Computed values

Within r²SCAN, the Mössbauer hyperfine parameters of 99Ru in Sc4RuGa3 in Pmm2, #25 is found to have a Ru Mössbauer isomer shift with respect to ruthenium metal of -0.03 mm/s, a nuclear quadrupole coupling constant of ruthenium of -0.33 mm/s, a principal EFG component Vzz at the Ru site of -4.29 ×10²¹ V/m² and an EFG asymmetry (Ru) of 0.08.
Within r²SCAN, Ti4SnSe8 in R-3m, #166 is found to have a plasma frequency of 1.43 eV, a root mean square (RMS) electron velocity on the Fermi surface of 1.94 ×10⁵ m/s, a ρ0λ product of 51.2 ×10⁻¹⁶ Ω m², a lowest free-carrier plasma energy of 0.66 eV, a largest intraband plasma frequency of 1.69 eV and an electrical resistivity times electron mean free path (ρ·λ) for transport along the best axis of 36.9 ×10⁻¹⁶ Ω m².
Ca2Mg3 in P4/mmm, #123 was studied in r²SCAN, where its CIE 1976 lightness equals 88, its CIELAB a* equals 0.00, its CIE b* equals 5 and its CIE 1976 a,b chroma equals 5.
Within r²SCAN, Y12Al7As in I4/mcm, #140 is found to have a saturation magnetisation μ_0M_s of 0.024 T and a spin polarization at the Fermi level of 7 %.
Sc5Ir6Al in Immm, #71 was studied in r²SCAN, where its interband contribution to ε2 at 0.5 eV equals 107, its interband contribution to ε2 at 0.75 eV equals 103, its interband contribution to ε2 at 1 eV equals 63, its interband contribution to ε2 at 1.25 eV equals 43, its interband contribution to ε2 at 1.5 eV equals 29 and its interband contribution to ε2 at 2 eV equals 15.
CuAuTe2 in C2/m, #12 was studied in r2SCAN+rVV10, where its plasma frequency equals 4.21 eV, its root mean square (RMS) electron velocity on the Fermi surface equals 7.52 ×10⁵ m/s, its ρ0λ product equals 21.9 ×10⁻¹⁶ Ω m², its lowest free-carrier plasma energy equals 2.31 eV, its largest intraband plasma frequency equals 5.03 eV and its electrical resistivity times electron mean free path (ρ·λ) for transport along the best axis equals 15.7 ×10⁻¹⁶ Ω m².
Within r²SCAN, NiPt3Ge4 in Pm is found to have a small-sphere absorption in water over the 400–700 nm range of 12 μm²/μm³ and a small-sphere absorption in water over the 700–1350 nm range of 5.7 μm²/μm³.
Within r²SCAN, ScPd2 in Pnma, #62 (remark: metallic, and in good metals electrons carry most of the heat) is found to have a Pugh's ductility index (B/G) of 3.02, a longitudinal elastic wave velocity (vl) of 4.85 km/s, a shear wave velocity of 2.33 km/s, a Debye sound velocity vD of 2.62 km/s, a Debye temperature of 307 K and a minimum lattice thermal conductivity of 0.82 W/m-K.
ordered YbIn1.5Ga0.5 in P3m1, #156 was studied in r²SCAN, where its reflectance (λ = 450 nm) equals 61 %, its reflectance (λ = 550 nm) equals 66 %, its reflectance (λ = 633 nm) equals 60 % and its reflectance (λ = 650 nm) equals 58 %.
Within r2SCAN+rVV10, NiCo3Se8 in C2/m, #12 is found to have a small-sphere absorption in water over the 400–700 nm range of 17 μm²/μm³ and a small-sphere absorption in water over the 700–1350 nm range of 6.0 μm²/μm³.
CaIr4Si3 in P4/mmm, #123 was studied in r²SCAN, where its elastic constant C11 equals 314 GPa, its elastic constant C12 equals 174 GPa, its elastic constant C13 equals 104 GPa, its elastic constant C33 equals 285 GPa, its elastic constant C44 equals 67.3 GPa and its elastic constant C66 equals 162 GPa.
Zr2RhAl3 in P63/mmc was studied in r²SCAN, where its E_form equals -0.79 eV per atom.
Zr6Ni20P13 in P-6, #174 was studied in r²SCAN, where its interband contribution to ε2 at 3 eV equals 13 and its interband contribution to ε2 at 5 eV equals 8.3.
Ti6IrN in P-1, #2 was studied in r²SCAN, where its rigidity modulus equals 83.3 GPa, its Young's modulus E equals 213 GPa, its ν equals 0.28, its volumetric mass density equals 6.90 g/cm³, its bulk modulus equals 157 GPa and its universal elastic anisotropy index equals 0.45.
YIrP in I41md, #109 was studied in r²SCAN, where its reflectance (λ = 450 nm) equals 45 %, its reflectance (λ = 550 nm) equals 47 %, its reflectance (λ = 633 nm) equals 48 % and its reflectance (λ = 650 nm) equals 49 %.
Within r2SCAN+rVV10, CuS6Br2 in P-1, #2 is found to have an E_form of -0.11 eV per atom.
SrRh4Sb2 in P42/mnm, #136 was studied in r²SCAN, where its number of 4d electrons per rhodium atom in filled states equals 8.4, its Rh 4d-band center vs. EF (occupied states) equals -2.54 eV, its number of 5s electrons per antimony atom in filled states equals 1.5, its Sb 5s-band center vs. EF (occupied states) equals -10.49 eV, its number of 5p electrons per antimony atom in filled states equals 3.4 and its Sb 5p-band center vs. EF (occupied states) equals -4.07 eV.
Within r²SCAN, SrMn2Ge2 in I4/mmm, #139 is found to have an elastic constant C11 of 142 GPa, an elastic constant C12 of 9.9 GPa, an elastic constant C13 of 35.0 GPa, an elastic constant C33 of 124 GPa, an elastic constant C44 of 54.2 GPa and an elastic constant C66 of 39.5 GPa.
Within r²SCAN, SrMgP2O7 in P21/c, #14 is found to have a hole mass 4° off the a-axis of 5.1 mₑ, a b-axis hole effective mass of 9.7 mₑ and a hole effective mass at 4° from the normal to the ab plane of 36 mₑ.
Sr2Rh3Ir2B4 in Fmmm, #69 was studied in r²SCAN, where its average Bader charge of Sr equals 1.38 e, its average Bader charge of Rh equals -0.37 e, its average Bader charge of Ir equals -0.75 e and its average Bader charge of B equals -0.04 e.
Within r²SCAN, NiRhAs in Pnma, #62 is found to have a Ni 3d PDOS at EF (states/eV/Ni atom) of 0.23, a Rh 4d PDOS at EF (states/eV/Rh atom) of 0.32, an As 4s PDOS at EF (states/eV/As atom) of 0.030 and an As 4p PDOS at EF (states/eV/As atom) of 0.17.
Within r2SCAN+rVV10, Fr2LiSbAt6 in Fm-3m, #225 is found to have an E_form of -0.94 eV per atom.
Within HSE06, TlSe-type In0.5Ga0.5Se is found to have a calculated minimum direct energy gap of 0.17 eV, a calculated Eg (with SOC) of 0.09 eV and a calculated direct band gap with SOC of 0.15 eV.
Within r2SCAN+rVV10, Fr2PuBr6 in P-3m1 is found to have an energy separation to the next valence band of the same spin of 0.04 eV.
Ba2AlS4 in P-1 was studied in r2SCAN+rVV10, where its pressure coefficient of the band gap dE_g/dP equals -37.5 meV/GPa, its calculated slope of Eg versus the natural logarithm of volume equals 1.54 eV, its calculated derivative of the smallest direct gap with respect to ln V equals 1.57 eV and its bulk modulus equals 41.0 GPa.
Ba4Au3In in Pmm2, #25 was studied in r²SCAN, where its Ba 5d PDOS at EF (states/eV/Ba atom) equals 0.76, its Au 5d PDOS at EF (states/eV/Au atom) equals 0.035, its In 5s PDOS at EF (states/eV/In atom) equals 0.030 and its In 5p PDOS at EF (states/eV/In atom) equals 0.80.
D03 Fe3Ga in Fm-3m was studied in r²SCAN, where its reflectance (λ = 450 nm) equals 50 %, its reflectance (λ = 550 nm) equals 58 %, its reflectance (λ = 633 nm) equals 57 % and its reflectance (λ = 650 nm) equals 57 %.
Within r²SCAN, V2MoB2 in P4/mbm, #127 is found to have a plasma frequency of 3.83 eV, a root mean square (RMS) electron velocity on the Fermi surface of 4.11 ×10⁵ m/s, a ρ0λ product of 14.5 ×10⁻¹⁶ Ω m², a lowest free-carrier plasma energy of 3.55 eV, a largest intraband plasma frequency of 4.34 eV and an electrical resistivity times electron mean free path (ρ·λ) for transport along the best axis of 10.9 ×10⁻¹⁶ Ω m².
RbLiRuCl6 in P312 was studied in r2SCAN+rVV10 shifted to the HSE06 gap, where its calculated absorption onset relative to the band gap equals 0.04 eV, its direct absorption onset at α = 10 μm⁻¹ equals 1.84 eV, its direct absorption coefficient at 589 nm equals 3.1 per μm and its ideal solar conversion efficiency of a 0.5 micron thick PV cell without phonon-assisted absorption equals 13.6 %.
Within r2SCAN+rVV10, K2ReBr4F2 in C2/m is found to have an average Bader charge of K of 0.87 e, an average Bader charge of Re of 1.85 e, an average Bader charge of Br of -0.54 e and an average Bader charge of F of -0.72 e.
Within r²SCAN, SrIrSb in Pnma, #62 is found to have a number of 5d electrons per iridium atom in filled states of 8.4, an Ir 5d-band center vs. EF (occupied states) of -2.17 eV, a number of 5s electrons per antimony atom in filled states of 1.7, a Sb 5s-band center vs. EF (occupied states) of -9.98 eV, a number of 5p electrons per antimony atom in filled states of 3.7 and a Sb 5p-band center vs. EF (occupied states) of -3.50 eV.
La4Cu2N in C2/m, #12 was studied in r²SCAN, where its number of 2p electrons per nitrogen atom in filled states equals 3.9 and its N 2p-band center vs. EF (occupied states) equals -3.01 eV.